Simulation summary

When monoclinic KAgO₂ (C2/m, No. 12) is calculated with PBEsol, the lowest zone-centre optic mode frequency (negative when imaginary) is 100.0 cm-1.
When monoclinic MgBePbGeAs₄ (C2, No. 5) is calculated with PET-MAD-S 1.6+D3(BJ) (machine-learned potential), the lowest zone-centre optic mode frequency (negative when imaginary) is 38.84 cm-1.
When tetragonal CdNi₂Al (P4/mmm, No. 123) is calculated with PBEsol, the lowest zone-centre optic mode frequency (negative when imaginary) is 124.3 cm-1.
We ran MACE-MPA-0 (machine-learned potential) on monoclinic K₂Al₂Se₃S (Pm, No. 6) and found that its lowest zone-centre optic mode frequency (negative when imaginary) is 41.97 cm-1.
When orthorhombic Y₃HfN₄ (Cmmm, No. 65) is calculated with PET-OMAD-S (machine-learned potential), the lowest zone-centre optic mode frequency (negative when imaginary) is 118.6 cm-1.
When monoclinic Mn₅Au₇ (C2/m, No. 12) is calculated with MACE-MPA-0 (machine-learned potential), the lowest zone-centre optic mode frequency (negative when imaginary) is 44.02 cm-1.
When monoclinic In₈Sn₃ (C2/m, No. 12) is calculated with PET-OMAD-S (machine-learned potential), the lowest zone-centre optic mode frequency (negative when imaginary) is 26.13 cm-1.
We ran PBEsol on tetragonal TiMnRh₂ (P4/mmm, No. 123) (remark: not the ground state) and found that its lowest zone-centre optic mode frequency (negative when imaginary) is 147.4 cm-1.
When orthorhombic TaWMoCo₅ (Amm2, No. 38) is calculated with PBEsol, the lowest zone-centre optic mode frequency (negative when imaginary) is 81.06 cm-1.
When FeCo10Ni (Pmm2) is calculated with EAM (force field), the lowest zone-centre optic mode frequency (negative when imaginary) is 66.56 cm-1.
When hexagonal TaCr₂AlC₂ (P6₃/mmc, No. 194) is calculated with HSE06, the lowest zone-centre optic mode frequency (negative when imaginary) is 49.04 cm-1.
When rhombohedral Sr₃NiO₄ (R3̄c, No. 167) is calculated with MACE-MPA-0 (machine-learned potential), the lowest zone-centre optic mode frequency (negative when imaginary) is 76.49 cm-1.